harmonic transition-state theory on rev-vdW-DF2 run on Si2H6* + Cl* → SiH3SiH2* + HCl* on Rh(111) predosed to 6.0 Cl per nm², 1.01 nm² cell (remark: this method missed its lab check on clean surfaces' barriers; it may split as it lands; the path may rise further; only an estimate, as no saddle converged) finished: lg(kf/s⁻¹) at 200 °C, site-normalised, unit coverages = 8.3, lg(kf/s⁻¹) at 300 °C, site-normalised, unit coverages = 8.8, lg(kf/s⁻¹) at 400 °C, site-normalised, unit coverages = 9.1
r²SCAN on PBEsol geometries run on ScAl3 in No. 221, randomly distributed H interstitials, 5.8 per 100 lattice sites, begun on the site that a DFT search chose (remark: the interstitials may not be on their most stable site) finished: electronic density of states at the Fermi energy, N(EF) = 0.30 states/(eV atom)
dielectric-dependent range-separated hybrid r²SCAN run on single Ni adatom on a freestanding 1T-PtSe2 monolayer (remark: such values missed their lab check) finished: (+2/+1) CTL above the VBM = -0.18 eV, (+2/+1) CTL below the CBM = 2.66 eV, CTL (+2/+1) w.r.t. vacuum = -6.62 eV, (+1/0) CTL above the VBM = 1.12 eV, (+1/0) CTL below the CBM = 1.36 eV, CTL (+1/0) w.r.t. vacuum = -5.33 eV
HSE06 ΔSCF on r²SCAN geometries run on amorphous InGaZnO4 with a low mass density of 4.75 g cm⁻³, In atom (with a share of the trapped electrons; neighbours O at 2.13, 2.20, 2.25 and 2.26 Å; nearest metal Zn at 2.61 Å; 2.6 Å from the defect) at interstitial H (charge -1; as a hydroxyl; nearest metals Zn at 2.3 Å, Ga at 2.3 Å, In at 2.6 Å, In at 2.8 Å and In at 2.8 Å) (remark: not checked against measurements; a learned potential made the glass; it may ionize in a larger cell; metals trap two of the electrons, and in HSE06 such forms are almost never as stable as charge +1; includes a lasting rearrangement of the glass; without the cell's charged background, about 0.2 eV higher per unit of positive charge) finished: ΔBE(In 3d) relative to the In mean in the defect-free film = -0.83 eV
HSE06 on r²SCAN geometries run on a-In–Ga–Zn–O with cation ratio In:Ga:Zn = 5:1:3, O atom (bonded to 1 In and 3 Zn at 1.97 to 2.18 Å), defect-free, quenched sample 3 (remark: such values missed their lab check; a learned potential made the glass) finished: ¹⁷O C_Q = -4.45 MHz
r²SCAN run on interstitial Al in a-SiOₓ with stoichiometry parameter x = 1.75, charge +2, mean over cells' lowest sites (remark: the glass is a bond-switching model) finished: total magnetic moment = 1 Bohr magnetons
binary-encounter-Bethe (BEB) theory on Hartree-Fock orbitals with an ωB97M-V threshold run on gaseous RuBr4, name: ruthenium tetrabromide (remark: not checked against measurements; Hartree-Fock's electronic state may differ from DFT's) finished: total ionization cross section at an incident electron energy of 10 eV = 0.212 Å², total ionization cross section at an incident electron energy of 12 eV = 0.966 Å², total ionization cross section at an incident electron energy of 15 eV = 3.64 Å², total ionization cross section at an incident electron energy of 20 eV = 8.62 Å², total ionization cross section at an incident electron energy of 30 eV = 14.6 Å², total ionization cross section at an incident electron energy of 50 eV = 19.0 Å²
HSE06 on r²SCAN geometries run on amorphous In-Ga-Zn oxide (In:Ga:Zn = 1:1:2), In atom (bonded to 4 O and 1 H; to 5 O without the defect; 1.82 Å from the defect) at an O vacancy holding one H (charge +1; as H on metal; the missing O was bonded to 3 In and 1 Zn; nearest metals Zn at 1.9 Å, In at 2.2 Å, In at 2.3 Å, In at 2.7 Å and Zn at 3.6 Å) (remark: such values missed their lab check, which had only other elements; a learned potential made the glass; includes a lasting rearrangement of the glass) finished: nuclear quadrupole interaction constant C_Q(¹¹⁵In) = 312 MHz
transition-state theory with Eckart tunneling on PBE0-D3(BJ)//ωB97X-D3(BJ) run on the gas-phase oxidative addition W(CO)5 + SiH2Cl2 → WH(SiHCl2)(CO)5 (remark: the same calculation in ωB97M-V missed its lab check on rates; overstated, as the saddle lies below the reactants; may be far slower at low pressure) finished: log₁₀ of the second-order rate constant (cm³ molecule⁻¹ s⁻¹) in the infinite-pressure limit at 100 °C = -11.4, log₁₀ of the second-order rate constant (cm³ molecule⁻¹ s⁻¹) in the infinite-pressure limit at 200 °C = -12.2, log₁₀ of the second-order rate constant (cm³ molecule⁻¹ s⁻¹) in the infinite-pressure limit at 300 °C = -12.6, log₁₀ of the second-order rate constant (cm³ molecule⁻¹ s⁻¹) in the infinite-pressure limit at 400 °C = -13.0
HSE06-D3(BJ)//r²SCAN+rVV10 run on fluorinated α-Al2O3(0001), θ(F) = 15.3 nm⁻², ligand transfer F* + Si(CH3)3(NMe2) → NMe2* + SiF(CH3)3, which hands NMe2 to a top Al atom (originally bonded to 3 O and 3 F), 1.37 nm² cell (remark: not checked against measurements) finished: binding energy of the reactant on the surface before reaction (negative if bound) = -0.59 eV, energy change of reaction at infinite separation of reactants and products, using the lowest-energy form of the surface found = 0.80 eV
ωB97M-V/C-PCM//B3LYP-D4 run on the aqueous cleavage of the Si-Br bond of SiH2(SiH3)-Br (a cluster model of silicon after a halogen's etch) by HF, 3 further explicit waters, etchant at 1 mol/L, associative path (remark: this method missed its lab check; rough, as its top isn't a saddle) finished: largest free energy barrier at 25 °C measured from the reactants or any preceding minimum = 33.6 kJ/mol, base-10 logarithm of the per-bond Eyring rate in s⁻¹ at 25 °C and an etchant concentration of 1 mol L⁻¹ = 6.9
r²SCAN run on Cu in No. 225, pair of substitutional W and S atoms on the Cu sublattice, 108-site supercell, 4.55 Å apart, on lattice sites 4.37 Å apart, sharing 2 host neighbours finished: minimum S-Cu distance = 2.45 Å, distance of the sulfur atom from its nominal lattice position = 0.16 Å
r²SCAN run on a-In–Ga–Zn–O with cation ratio In:Ga:Zn = 2:1:2, O atom (bonded to 2 In and 2 Zn; 3.76 Å from the defect) at an O vacancy holding one H (charge -1; as H on metal; the missing O was bonded to 1 In, 1 Ga and 2 Zn; nearest metals Ga at 1.5 Å, In at 1.9 Å, Zn at 2.2 Å, In at 3.0 Å and In at 3.6 Å) (remark: not checked against measurements; a learned potential made the glass; metals trap two of the electrons, and in HSE06 such forms are almost never as stable as charge +1; without the cell's charged background, about 0.2 eV higher per unit of positive charge; with the core hole its sign may differ) finished: initial-state chemical shift of the O 1s binding energy from its mean in the defect-free film = 0.01 eV, initial-state oxygen 1s core-electron binding energy minus that of the same atom without the defect = -0.11 eV
rev-vdW-DF2 run on Mo(HBr)(NH2)/β-Mo2N(001) (mixed Mo/N termination) (remark: this method missed its lab check) finished: formation energy taking Mo(s), HBr(g), NH3(g) and H2(g) as the reference states = -0.16 eV
transition-state theory on r²SCAN+rVV10 run on amorphous SiO2 with 4.1 OH per nm², reaction O-H* + Ru(dmpd)2 → O-Ru(dmpd)* + Hdmpd (Ru(dmpd)2 = bis(2,4-dimethylpentadienyl)ruthenium) at a full inhibitor layer of acetic acid (bound by AcOH + OH* → C2H3O2* + H2O; 3.4 per nm²), 1.45 nm² cell, gas at 10 Pa (remark: not checked against measurements; from a constrained structure, not a true saddle; one patch of a glass that a learned potential made; the slab has a lower form; with estimated vibrations) finished: kB T² d ln k/dT for the reaction from the adsorbed state at 250 °C = 1.53 eV, log10 of the prefactor of the reaction from the adsorbed state in s⁻¹ at 250 °C = 13.5, log10[k(250 °C)/s⁻¹] for the adsorbed precursor state reacting = -1.2, log10 of the reverse rate constant in s⁻¹ at 250 °C = 9.6, log10 of the reaction probability at 250 °C = -13.7
optB88-vdW//rev-vdW-DF2 run on cyclo[CH(CH2CH3)CH2CH2CH2CH2CH2]_ads → cyclo[C(CH2CH3)CH2CH2CH2CH2CH2]_ads + H_ads at the molybdenum (321) surface (remark: the same calculation in rev-vdW-DF2 missed its lab check) finished: ETS − EIS, with the adsorbed reactant as initial state = 0.87 eV, energy of the activated complex relative to the reactant in the gas phase = -0.15 eV
optB88-vdW//rev-vdW-DF2 run on reaction Mo((CH3)3CN)(N(CH3)2)2* → Mo(N(CH3)2)2* + (CH3)3CN* on Si-terminated tetragonal MoSi2(112) (remark: the same calculation in rev-vdW-DF2 missed its lab check; the barrier may be far too high, as the path may not begin at the reactant's lowest pose) finished: ETS − EIS, with the adsorbed reactant as initial state = 0.95 eV
RPBE//r²SCAN+rVV10 run on H-terminated Si(110) (one H per top Si atom) with 1.6 HCl per nm² adsorbed, removal of one surface atom as SiHCl2(g), 1.25 nm² cell (remark: not checked against measurements; a rebuilt layer, which a real surface needn't reach; an upper bound) finished: removal energy of the most easily removed site found, with surface species providing any ligands = 2.24 eV
r²SCAN+rVV10//rev-vdW-DF2 run on reaction SiOH* → OH* + Si* on Ru/Si-terminated CsCl-type RuSi(110) (remark: the same calculation in rev-vdW-DF2 missed its lab check; no saddle was found on the path) finished: forward barrier on the proposed reaction coordinate, measured from the adsorbed reactant = 1.42 eV
optB88-vdW//r²SCAN+rVV10 run on clean TiN(100), reaction CF3C2H4SH → C3H4F3S* + H* (by S-H scission, with the H going to the surface's N), 1.16 nm² cell (remark: not checked against measurements) finished: reaction energy with the products still adsorbed, referenced to the separated reactants = -1.07 eV
ωB97M-V/SMD//B3LYP-D4 run on wet-etch step in which aqueous HF2⁻ and NH4⁺ together break the Ge-Si bond of the SiGe model Ge(SiH3)(OH)2-SiH3, 3 further explicit waters, etchant at 1 mol/L, its parts already together, associative path (remark: this method missed its lab check) finished: Gibbs free energy of the reactant complex relative to the separated reactants at 25 °C = 15.0 kJ/mol, ΔG_TS1 relative to the sum of the isolated reactants (Ge–F bond making, T = 25 °C) = 54.2 kJ/mol, ΔG of the first intermediate (adduct) vs. separated reactants at 25 °C = 34.5 kJ/mol, ΔG‡(TS2) with respect to the separated reactants for Ge–Si bond scission at 25 °C = 135.1 kJ/mol, Gibbs energy of the 2nd intermediate with respect to the infinitely separated reactants at 25 °C (bond ruptured, new group attached to the centre) = 132.1 kJ/mol, relative Gibbs energy of the third transition state (hydrogen transfer, 25 °C, separated reactants = 0) = 133.6 kJ/mol
RPBE//rev-vdW-DF2 run on CH3O adlayer/TiSi(210) (Si-terminated, b < c < a), 0.97 nm² cell (remark: not checked against measurements; the surface itself rearranges; at best metastable in rev-vdW-DF2; may be far too high, as forms that rebuild the surface were set aside) finished: mean energy of formation per adspecies at a surface density of 14.4 nm⁻², relative to CH4(g), H2O(g) and H2(g) = 2.32 eV
RPBE-D3//r²SCAN+rVV10 run on Ti(OiPr)4 adsorbed on bare Ge(100), with buckled dimers (p(2×2)), coverage 0.39 per nm², intact (remark: the same calculation in r2SCAN+rVV10 missed its lab check) finished: adsorption energy E_ads (negative = exothermic) = -1.37 eV
rev-vdW-DF2 run on CH2CHOH adsorbate on Co(0001) finished: vibrational zero-point energy change accompanying adsorption = -0.01 eV, total net Bader charge summed over the adsorbate atoms = -0.35 e, Δφ on adsorption at 0.85 nm² per adsorbate = -0.82 eV, highest adsorbate normal-mode frequency (harmonic approximation) = 3522 1/cm
PBEsol run on interstitial F at the coincidence interface of B20 CoSi(001) with O-terminated α-quartz SiO2(0001), one solute atom per 1.54 nm², matched at 8:7 surface cells, rotated by 0°, SiO2 strained by 2.9% and 1.8% (remark: the same calculation in r2SCAN missed its lab check; an idealized interface, with no sites tried inside the SiO2; the partner has distorted; the host has moments that may be an artifact; the interface was relaxed in a higher electronic state; the conductor would break within itself first; the fracture surfaces are metastable; the bare oxygen-rich face may have a lower form) finished: change in Griffith work of interfacial separation per solute atom (Rice-Wang, negative if embrittling), solute on the CoSi fracture surface = -1.25 eV
r²SCAN+rVV10 run on polar o-Hf0.5Zr0.5O2 with 6.25% of the cations replaced by La and 1.56% of the O sites left vacant as compensation, (001) film at -2% biaxial strain, one quasi-random Hf15Zr15La2O63 cell, uniform polarization reversal with oxygen crossing the cation planes, through Pbcm (remark: this method missed its lab check; real films switch at far lower fields) finished: forward intrinsic coercive field (maximum-slope estimate from the switching path) = 17.6 MV/cm, Ec,int from the path's maximum slope, backward direction = 15.8 MV/cm
r²SCAN run on bcc W Σ3(111)[1-10] symmetric tilt grain boundary with interstitial O, one O atom per 0.17 nm² of boundary, pulled along its normal at 0 K with the lateral lattice held, 30-site bicrystal 4.5 Å across at its narrowest with boundaries 14 Å apart, strain counted from the clean bicrystal's length finished: distance between the O-W neighbours that the load stretches most (at the highest stress) = 2.91 Å, radius of the largest void, to the nearest nucleus (at the highest stress) = 2.1 Å, largest lateral slip between neighbouring atoms (at the highest stress) = 0.4 Å
r²SCAN+rVV10//rev-vdW-DF2 run on solid C8H5F15Si (SMILES CC[Si](C(F)(F)C(F)(F)F)(C(F)(F)C(F)(F)F)C(F)(F)C(F)(F)F), molecular crystal, space group P212121, 4 formula units per primitive cell (remark: the same calculation in rev-vdW-DF2 missed its lab check on differences between like compounds) finished: electronic sublimation energy (no vibrational corrections) = 91.4 kJ/mol, sublimation enthalpy at 298 K, estimated as the static lattice energy magnitude minus 2RT = 86.4 kJ/mol
HSE06 run on baddeleyite-type HfO2, tellurium substituting for oxygen (Te_O), on the O site with 3 Hf neighbours at a mean 2.08 Å, net spin 1 μB at charge +1 and 0 μB at charge 0 (remark: it has rearranged away from the named sites; one charge is never the lowest (negative U); such values missed their lab check) finished: spectral width of the emission at T = 0 K (e⁻ capture, initial q = +1) = 0.50 eV
r²SCAN on r²SCAN+rVV10 geometries run on clean Ru(0001) surface, C atom (in C6H18N3Ti; bonded to 3 H and N; C-N 1.44 Å) of the adsorbed product of the step Ti(NMe2)4 → Ti(NMe2)3* + NMe2*, coverage 0.99 per nm² (remark: the product may have lower forms) finished: Bader effective charge of carbon in the ground state = 0.39 e
r²SCAN+rVV10 run on orthorhombic Sb2Se3, erbium substituting for antimony (Er_Sb), on the 4c site with 6 Se neighbours at a mean 2.95 Å finished: erbium Bader net charge at a total defect charge of +2 = 1.88 e, erbium Bader net charge at a total defect charge of 0 = 1.89 e, erbium Bader net charge at a total defect charge of -2 = 1.86 e
B2GP-PLYP-D3(BJ)//ωB97X-D3(BJ) run on gaseous RuCp(allyl)(CO), name: (allyl)(carbonyl)(cyclopentadienyl)ruthenium (remark: not checked against measurements) finished: ionization energy without geometry relaxation = 7.87 eV, adiabatic ionisation potential (AIP) = 7.28 eV